First-principles data

| Formula | Case | Theory | Remark | Result |
|---|---|---|---|---|
| H2O adsorbed on α-quartz SiO2(10-10) with 7.6 vicinal silanols per nm² | coverage 0.76 per nm², intact | ωB97M-V//r2SCAN+rVV10 | the same calculation in r2SCAN+rVV10 missed its lab check | adsorption energy (negative if bound) -0.56 eV |
| BH3 on the (10-15) surface of ruthenium | - | optB88-vdW//rev-vdW-DF2 | the same calculation in rev-vdW-DF2 missed its lab check | adsorption energy (negative if bound) -2.63 eV |
| NbCl5/α-Al2O3(0001) adsorption system, fluorinated surface with 15.3 bridging fluorine atoms/nm² | molecular adsorption, coverage 0.73 nm⁻² | HSE06-D3//r2SCAN+rVV10 | not checked against measurements | adsorption energy (negative if bound) -0.58 eV |
| AlMe3 adsorbed on β-Si3N4(10-10) with 4.5 NH2 and 4.5 NH per nm² | coverage 0.76 per nm², intact | rev-vdW-DF2//r2SCAN+rVV10 | not checked against measurements; counts from the monomer, though the vapour can be largely dimers | adsorption energy (negative if bound) -1.45 eV |
| MoOBr3 on O/Mo(110) at an O precoverage of 8.0 atoms/nm² | surface cell area 1.12 nm² | RPBE//rev-vdW-DF2 | the same calculation in rev-vdW-DF2 missed its lab check on clean surfaces; the layer rearranges into a higher form than its reference, and a lower one may exist | adsorption energy (negative if bound) -1.63 eV; change in adsorption energy from the clean surface (positive if weaker) 2.06 eV |
| benzotriazole adsorbed on Si(111), with one H on each top Si atom | molecular adsorption, coverage 0.87 nm⁻² | RPBE-D3//r2SCAN+rVV10 | not checked against measurements | adsorption energy (negative if bound) -0.42 eV |
| HCOOH adsorbate on hydroxylated monoclinic HfO2(-111) with surface densities of 2.3 nm⁻² terminal OH, 2.3 nm⁻² bridging OH and 2.3 nm⁻² H2O | molecular adsorption, coverage 0.76 nm⁻² | ωB97M-V//r2SCAN+rVV10 | not checked against measurements; at best metastable, as a reacted form is lower in r2SCAN+rVV10 | adsorption energy (negative if bound) -1.24 eV |
| WF6 adsorbed on bare monoclinic ZrO2(-111) | coverage 0.75 per nm², intact | RPBE-D3//r2SCAN+rVV10 | not checked against measurements; at best metastable, as a reacted form is lower in r2SCAN+rVV10 | adsorption energy (negative if bound) -1.51 eV |
| HBr + bare wurtzite ZnO(10-10) system | molecular adsorption, coverage 0.75 nm⁻² | ωB97M-V//r2SCAN+rVV10 | not checked against measurements; at best metastable, as a reacted form is lower in r2SCAN+rVV10 | adsorption energy (negative if bound) -0.59 eV |
| WCl5/Ir(111), clean surface | molecular adsorption, coverage 0.98 nm⁻² | r2SCAN+rVV10 | this method missed its lab check | adsorption energy (negative if bound) -3.76 eV |
| I2(ads) on NiSi2(111) with Si termination | - | RPBE//rev-vdW-DF2 | the same calculation in rev-vdW-DF2 missed its lab check | adsorption energy (negative if bound) -0.45 eV; formation energy (against HI(g) and H2(g)) -0.37 eV |